Calculated properties

atomic Ru adsorbed on Ru/Si-terminated CsCl-type RuSi(110) by rev-vdW-DF2 => shortest Ru–Si bond length between adsorbate and surface 2.26 Å, shortest bond from adsorbate Ru to surface Ru 2.63 Å
Ru(acac)2 adsorbed on Si-precovered Ru(0001) (15.7 Si/nm²), 1.59 nm² cell, acac: acetylacetonate by rev-vdW-DF2 (remark: the search may have missed a lower arrangement of the layer) => shortest Ru–Si bond length between adsorbate and surface 2.30 Å, shortest O–Si bond length between adsorbate and surface 1.69 Å, longest carbon-carbon bond length in the adsorbate 1.51 Å, d_max(Ru-O) within the adsorbate 2.30 Å, d_max(C-O) within the adsorbate 1.36 Å
RuO₄ on bare C54-phase TiSi₂(001), molecular adsorbate, areal density 0.64 nm⁻² by r²SCAN+rVV10 (remark: partly dissociated, with a bond stretched by over 18%; the thin slab distorts; the surface is metastable, as it has a lower form; at best metastable, as a reacted form is lower in r2SCAN+rVV10; a bond of the surface opens) => shortest bond from adsorbate Ru to surface Si 2.25 Å, shortest bond from adsorbate O to surface Ti 1.73 Å, shortest bond from adsorbate O to surface Si 1.66 Å, largest change in d(Ru–O) from the free to the adsorbed molecule 0.431 Å